Simulation summary

DFT-PBEsol gives hexagonal BiCu (P6₃/mmc, no. 194) an a-axis length of 4.343 Å, a lattice constant c of 5.090 Å, a density of 10.88 g/cm3, a mean nearest-neighbor separation of 2.679 Å and a separation of the closest pair of atoms of 2.545 Å.
DFT-PBE predicts that the (111) surface of L12 TaIr3 (Pm-3m) (6.8 Å film) has an E_vac − EF of 5.18 eV.
DFT (r2SCAN) predicts that monoclinic GaBaGeH (Cm, no. 8) (biaxially strained by +4.5% in the (112̄0) plane) (remark: doubtful: the k-points may have missed a band edge, or a crossing of bands) has a calculated E_LUMO − E_HOMO of 0.043 eV.
DFT-PBE predicts that the (100) surface of MgHg4Te5 (I-4m2) (6.9 Å film) has an ionization energy of 4.91 eV.